formula, symmetry, case, theory, remark, result
trigonal Mg2Si5C5O4, P3m1, -, r²SCAN+rVV10, -, volume 9.8 Å³ per atom
tetragonal strontium palladium hydride Sr2Pd3H9, P4/mmm, -, r²SCAN, -, shear modulus 36 GPa; Young's modulus 95 GPa
monoclinic ordered Hf0.25Zr0.75SnO3, Pc, -, r²SCAN, -, volume 15.4 Å³ per atom
Y3Ru4Al12, P63/mmc, (10-10) surface, r²SCAN, "on the YAl2 side of (10−10), next to Al, Ru and Y", energy of N2's fragments side by side in r2SCAN -1.98 eV
orthorhombic ruthenium silicide Ru5Si4, Pnma, (019) surface, r²SCAN, -, work function 4.88 eV
orthorhombic cerium iron germanide CeFeGe2, Immm, -, r²SCAN, -, magnetic moment 0.00 μB per atom
Li4CaO3, R-3m, -, r²SCAN, -, formation energy -2.28 eV per atom
triclinic thallium lanthanum iridium oxide TlLa16Ir15O48, P-1, (01-1) surface, r²SCAN, -, surface energy 1.45 J/m²
cubic intermetallic SrCuGa, P213, (110) surface, r²SCAN, -, work function 2.59 eV
orthorhombic zirconium cobalt hydride, Cmcm, -, r²SCAN, -, magnetic moment 0.00 μB per atom
tetragonal ordered Cd0.25Zn0.75Te, I-42m, "neutral Te vacancy (V_Te), Te-rich growth conditions", r²SCAN+rVV10, -, formation energy 3.10 eV
orthorhombic ReSm2BC, Pnma, (011) surface, r²SCAN, -, surface energy 1.37 J/m²
orthorhombic calcium dysprosium scandium oxide CaDyScO4, Pnma, -, r²SCAN, -, density 5.91 g/cm³
LaWB4, Pbam, -, r²SCAN+rVV10, -, magnetic moment 0.00 μB per atom
orthorhombic titanyl nitrate, Fdd2, -, r²SCAN+U+rVV10, -, calculated band gap 3.13 eV
orthorhombic intermetallic TbNiAl2, Cmcm, -, r²SCAN, -, bulk modulus 97 GPa